At the TPSS level, Hf at the Ta position (Hf_Ta) (site 2 of 2) in β-bismuth tantalate (1/4 substitution) shows a net spin moment of the cell of 0.977 μB and a largest spin moment on one atom of 0.177 μB.

According to r²SCAN+rVV10, TaRuCoZn (F-43m) has a volume of 13 Å³/atom.

At the r2SCAN level, Pb substituting for Ti in 1T-TiSe2 (P-3m1) (1 in 9) (remark: doubtful: it includes the strain energy of another functional's geometry) shows a substitution energy of 4.2 eV.

According to rev-vdW-DF2, an atomically thin sheet of ordered MoSe0.5Te1.5 (C2/m) (2-layer) has an ionization potential of 5.3 eV.